DFT results

compound, symmetry, system, functional, remark, result
first transition state in the aqueous cleavage of the Si-O bond of Si(CH3)3-OSiH3 (a cluster model of a low-k organosilicate) by NH2OH (by its O), -, "3 further explicit waters, etchant at 1 mol/L, associative path; at this point: Si-O forms", ωB97M-V/SMD//B3LYP-D4, -, Wiberg bond index of the Si–O bond to the leaving group 0.55; IAO partial charge of the central Si 1.51 e; IAO charge on the leaving O -0.99 e; forming-bond Si–O Wiberg index 0.18
"monolayer of MoS2, then modified (added O: 0.7 per nm²)", -, "recoil ejection of SO from the surface, single trajectory, recoil energy 4.398 eV, whole SO group kicked along the outward surface normal, 3 S–Mo bonds to the surface, group's S atom 1.47 Å below the topmost atom, 1.40 nm² cell, 0 K", r²SCAN molecular dynamics, -, backward pull on the SO unit 14 fs into the trajectory 4.56 eV/Å; backward pull on the SO unit 34.02 fs into the trajectory 4.09 eV/Å; backward pull on the SO unit 91.02 fs into the trajectory -0.10 eV/Å; backward pull on the SO unit 151.01 fs into the trajectory -0.10 eV/Å
the gas-phase addition OsO4 + CH4 → OsO2(CH3O)(OH), -, -, PW6B95-D3(BJ)//ωB97X-D3(BJ), not checked against measurements, enthalpy of reaction at 298 K -40.1 kJ mol⁻¹
Nb, No. 229, "step running along the [1-11] direction on the (110) facet, Nb atom coordinated by 8 atoms within 3.41 Å, non-reconstructed (6 5 -1) vicinal with single-height steps separating terraces of width 14.8 Å", PBEsol, -, outward displacement from the bulk position normal to the vicinal surface -0.23 Å; average bond length change relative to bulk -3.2 %; centre of the occupied d band (ε_d − E_F) -1.46 eV
dissociative electron capture by Co(OAc) in the gas phase to form Co⁻ and OAc, -, -, ωB97M-V//ωB97X-D3(BJ), not checked against measurements, thermodynamic threshold (T = 0 K) 3.10 eV
As1 C1 V3, No. 63, "structure optimized with r2SCAN, axes chosen so that b > c > a", r²SCAN + Boltzmann transport with a constant mean free path, this method missed its lab check, "Hall carrier density at 295 K from the absolute value of the average Hall coefficient 4.23 ×10²² cm⁻³; μ_Hall/ℓ (T = 295 K, MFP ℓ in nm) 1.18 cm²/(V s)"
AlHCl_ads on tungsten (110), -, -, r²SCAN+rVV10//rev-vdW-DF2, the same calculation in rev-vdW-DF2 missed its lab check, formation energy relative to Al(s) and HCl(g) -3.30 eV
gas-phase protolysis Ru(C2H5)Cp(CO)2 + HI → Ru(C2H5)I(CO)2 + CpH, -, -, ωB97X-D3(BJ), -, new Ru–I bond length in the first product 2.61 Å; Mayer bond order of the first product's new ruthenium–iodine bond 0.91; charge on Ru in the first product from Hirshfeld population analysis 0.31 e; r(H–C) for the bond formed in the second product 1.11 Å; second-product Mayer bond order for the newly created H–C bond 0.92
a-InGaZnO4 with a surface OH coverage of 6.9 per nm², -, "reaction HfCl4 → HfCl3* + Cl*, surface cell area 1.16 nm²", r²SCAN+rVV10, this method missed its lab check on barriers; a lower path may exist; an unconfirmed saddle; includes a rearrangement of the surface; one patch of a glass that a learned potential made; other bonds change too; the adsorbed molecule has a nearly broken bond; the slab has a lower form, activation energy from the adsorbed state 1.49 eV
bare TiN(100), -, "reaction [C2F3O2]* + Ru(EtCp)2 → EtCp* + [C2F3O2]Ru(EtCp)* (Ru(EtCp)2 = bis(ethylcyclopentadienyl)ruthenium) at a full inhibitor layer of CF3COOH (bound by CF3COOH → C2O2F3* + ½ H2; 5.6 per nm²), less one molecule per cell,, 1.78 nm² cell", r²SCAN+rVV10, "not checked against measurements; a lower path may exist; from a constrained structure, not a true saddle", ΔE_TS (vs. separated reactants) 4.35 eV; activation energy from the adsorbed state 5.04 eV
SiHCl3* → SiCl3* + H* on the Si-terminated C54-TiSi2(111) surface, -, -, RPBE//rev-vdW-DF2, "not checked against measurements; an adsorbed state has a lower form, perhaps behind a barrier; a pose with a barely broken bond is lower", "reaction energy E_rxn, non-interacting separate adsorbates -0.29 eV"
antipolar Pbca phase of Hf0.5Zr0.5O2 with Al substituted on 6.25% of the cation sites and 1.56% of the O sites vacant for charge compensation, -, "in-plane cell vectors of the polar phase's (001) plane scaled by -1% biaxial strain, own orientation of lowest energy, one special quasi-random Hf15Zr15Al2O63 cell", LDA, not checked against measurements, minimum pseudocubic lattice parameter 4.928 Å; intermediate pseudocubic lattice constant 5.033 Å; longest pseudocubic axis 5.127 Å